DFT results

* PbSnZr2O6 in R3m: PBE (remark: doubtful: it includes the strain energy of another functional's geometry) energy of formation -2.48 eV per atom
* Cu2SbBr in R-3m: PET-OMat-S (machine-learned potential) energy of formation -0.02 eV per atom
* Li2NbTaO6 in R-3, R-3 order with 100% unlike pairs: PBEsol (remark: doubtful: it includes the strain energy of another functional's geometry) energy of formation -2.70 eV per atom
* ZrSn3S8 in R-3m: r2SCAN energy of formation -0.77 eV per atom
* Fe2PtNi9 in Cmmm: TPSS (remark: doubtful: it includes the strain energy of another functional's geometry) energy of formation -0.06 eV per atom
* TiBiRu2O6 in R3: PBE energy of formation -1.35 eV per atom
* ordered CdS0.25Se0.75 in Pmmm: PBEsol energy of formation -0.49 eV per atom
* In5AlSb6 in Cm: PBEsol (remark: doubtful: it includes the strain energy of another functional's geometry) energy of formation -0.07 eV per atom
* W3NbSe3Te5 in Pm: r2SCAN+D3(BJ) energy of formation -0.36 eV per atom
* Na2HfMoO6 in R3: PBEsol energy of formation -2.52 eV per atom
* lead metasilicate in Pm-3m: revPBE energy of formation -1.60 eV per atom [experiment: PbSiO3 (phase not stated): formation enthalpy = -273.7 kcal/mol (298 K)]
* CsCl-type CaHg in Pm-3m: MACE-MPA-0 (machine-learned potential) energy of formation -0.55 eV per atom [experiment: formation enthalpy = -114 kJ/mol (298 K, Knudsen effusion mass spectrometry)]